Simulation summary

gas-phase reaction SnCl3(OH) → SnCl2(OH) + Cl by PBE0-D3(BJ) → r(Sn-Cl), leaving ligand, reactant geometry 2.300 Å, total WMBO to the leaving ligand 0.83, relaxed bond force constant k<sub>relaxed</sub> for the bond that dissociates 242 N/m, Σq_Bader over the atoms of the leaving ligand, reactant state -0.54 e, ΔE<sub>elec</sub> for dissociation into unrelaxed fragments 361 kJ/mol
the gas-phase reaction Sn(CF3)Cl3 → Sn(CF3)Cl2 + Cl by PBE0-D3(BJ) → r(Sn-Cl), leaving ligand, reactant geometry 2.296 Å, total WMBO to the leaving ligand 0.86, relaxed bond force constant k<sub>relaxed</sub> for the bond that dissociates 246 N/m, Σq_Bader over the atoms of the leaving ligand, reactant state -0.53 e, ΔE<sub>elec</sub> for dissociation into unrelaxed fragments 361 kJ/mol